Simulation summary

Within PBEsol, the (001) face of Ga₂Ti in I4₁/amd (slab thickness = 12.1 Å) is found to have a DOS within ~0.2 eV of E_F of 0.418 states/eV per atom.
Within HSE12s, the (101) face of Al₃Co₂Cu in P4/mmm (slab thickness = 13.4 Å) (remark: doubtful: the cells may be in different spin or electronic states, so their differences needn't come from the stated change) is found to have a DOS within ~0.2 eV of E_F of 0.247 states/eV per atom.
CoNiCu2 in R3m was studied in SOGGA, where its DOS within ~0.2 eV of E_F equals 0.915 states/eV per atom, its mean Fermi speed equals 3.256 10⁵ m/s, its spin polarization near E_F equals -62.88 % and its maximum spin magnetic moment on a single atom equals 1.627 μ_B.
Al₈Au in I4/mmm was studied in MGGAC, where its DOS within ~0.2 eV of E_F equals 0.307 states/eV per atom.
The (100) face of Rh₃Ru in I4/mmm (slab thickness = 3.8 Å) was studied in r2SCAN, where its DOS within ~0.2 eV of E_F equals 1.665 states/eV per atom.
The (112̄0) face of C₂FSc₄ in R3̄m (slab thickness = 8.2 Å) was studied in HISS, where its DOS within ~0.2 eV of E_F equals 0.464 states/eV per atom.
The (101̄1) face of Cr₆Ge₆Y in P6/mmm (slab thickness = 11.6 Å) was studied in r2SCAN, where its DOS within ~0.2 eV of E_F equals 0.707 states/eV per atom.
A (010) slab of O₄PdRu (approximately 10 Å in thickness, {110}-oriented in the parent tetragonal frame, sulfur in place of the outermost oxygen) was studied in r2SCAN, where its DOS within ~0.2 eV of E_F equals 0.798 states/eV per atom.